DFT results

Ni-for-Al substitution at the Σ5 (310)[001] symmetric tilt grain boundary in IrAl of CsCl type, most stable site, one solute atom per 0.85 nm²; r2SCAN; solute-to-nearest-Al distance for the Ni solute 2.30 Å; solute-to-nearest-Ir distance for the Ni solute 2.60 Å; Bader charge of solute Ni -0.14 e; Hirshfeld-projected local moment on the Ni impurity atom 0.50 μ_B; atomic volume of the Ni solute (Voronoi) 14.3 Å³